First-principles data

LiAl2BiO6 in R3 by DFT-PBEsol (remark: doubtful) => orientationally averaged effective hole mass (harmonic average) 1.861 m_0